Computed values

Task: estimate the r2SCAN+SOC result for a (100)-oriented surface of PtSnS in Pca21, no. 29 (d_slab = 6.1 Å) (remark: doubtful: it includes the strain energy of another functional's geometry).
Answer: E_surf 0.68 J/m^2

Q: What does HSE06 give for a (110)-oriented surface of MgY2Ag in P4/mmm, no. 123 (d_slab = 13.0 Å) (remark: doubtful: it includes the strain energy of another functional's geometry)?
A: The E_surf is 1.05 J/m^2.